Calculations on the reaction Al-N + H2 → Al-H + H-N of one molecule with one Al-N bond in amorphous AlN (at one 1.9 Å bond picked as typical, with the attacked Al bonded to 4 N, and the leaving N to 4 Al at angles of 112°, 116° and 121° to the bond, in the product) with r2SCAN+rVV10 (remark: a learned potential made the glass; other bonds change too; the attacked bond doesn't fully break) yield an Al–N distance (attacked atom to leaving atom) of 2.05 Å, a distance between the attacked Al and the attacking H of the molecule of 1.78 Å, an attacking hydrogen–transferred hydrogen separation of 3.29 Å and a r(leaving N···transferred H) of 1.03 Å.